Calculated properties

Within HSE06-D3(BJ)//r2SCAN+rVV10, the reaction Si-O-H* + Ti(OMe)4 → Si-O-Ti(OMe)3* + MeOH (next cycle's ligand exchange; following O-H* + SiCl4 → O-SiCl3* + HCl and then O-SiCl3* + H2O → O-SiCl2(OH)* + HCl and then O-SiCl2(OH)* + H2O → O-SiCl(OH)2* + HCl and then O-SiCl(OH)2* + H2O → O-Si(OH)3* + HCl; the grafted Si is bonded to one O of the surface) on α-cristobalite SiO<sub>2</sub>(101) surface with 4.9 single silanol groups/nm² (lateral cell size 1.63 nm²) is found to have a lowest unoccupied energy level of the product slab with respect to vacuum, without any gaseous by-product of -2.06 eV. The etch step (*Si)3Si• + IF5(g) → (*Si)3SiF + IF4(g) (the dangling bond taking F from IF5) on Si(111):H (1 H per top Si) (1.15 nm² slab model) was studied in r2SCAN+rVV10 (remark: its k-points omit Γ, so the gap may be too wide), where its vacuum-aligned lowest unoccupied level of the product slab, free of gaseous products equals -3.83 eV. Within r2SCAN+rVV10, the etch step (*Ge)3Ge(OH) + H2O(g) + H2O(g) → (*Ge)2Ge(OH)2 + *GeH + H2O(g) (H2O breaking the Ge-Ge back bond, with a second H2O as the proton's relay) on Ge(111), with one H on each top Ge atom (1.25 nm² cell) (remark: its k-points omit Γ, so the gap may be too wide) is found to have a vacuum-aligned lowest unoccupied level of the product slab, free of gaseous products of -3.30 eV. Within HSE06-D3(BJ)//r2SCAN+rVV10, the etch step (*C)3Si• + SF6(g) → (*C)3SiF + SF5(g) (the dangling bond taking F from SF6) on 4H-SiC(0001), with one H on each top Si atom (0.98 nm² cell) (remark: on the hexagonally stacked one of this polytype's two terraces) is found to have a vacuum-aligned lowest unoccupied level of the product slab, free of gaseous products of -3.29 eV. The reaction CH3(g) + H* → CH4(g) (abstraction by a radical) at a surface Ge atom next to Si on H-passivated Si(001)-2×1 (lateral cell size 2.36 nm²) was studied in r2SCAN+rVV10 (remark: its k-points omit Γ, so the gap may be too wide), where its lowest unoccupied energy level of the product slab with respect to vacuum, without any gaseous by-product equals -4.07 eV. The reaction PH3(g) + Cl* → PH2* + HCl(g) (exchange with a surface group; the molecule's H atom bonds to the surface group's Cl atom, and the rest of the molecule stays on the surface) at a surface Ga atom on otherwise clean GaP(001)-2×4 with mixed dimers (a neighbouring P bears H, 2.36 nm² cell) was studied in r2SCAN+rVV10 (remark: its k-points omit Γ, so the gap may be too wide), where its lowest unoccupied energy level of the product slab with respect to vacuum, without any gaseous by-product equals -3.49 eV.